According to r²SCAN+rVV10 shifted to the HSE06 gap, In4Se8Sn (space group R3m, no. 160) has an ordinary refractive index at 589 nm of 3.10 and a refractive index at 589 nm for light polarized along c of 3.16.
At the r²SCAN+rVV10 shifted to the HSE06 gap level, C4H8N12O6 (space group P21/c, no. 14) shows a RI at 589 nm (53° from the c axis) of 1.46, a nb(589 nm) of 1.96 and a principal refractive index at 589 nm (25° from a) of 2.06.
According to r²SCAN+rVV10 shifted to the HSE06 gap, C13H17NO4 (space group P-1, no. 2) has a n(589 nm) at 39° from the b axis of 1.56, a principal refractive index at 589 nm (52° from a) of 1.72 and a RI at 589 nm (44° from the c axis) of 1.75.
According to r²SCAN+rVV10 shifted to the HSE06 gap, AgCl4Pu (space group C2/m, no. 12) has a principal refractive index at 589 nm (10° from a) of 1.79, a RI at 589 nm (21° from the c axis) of 1.88 and a nb(589 nm) of 1.88.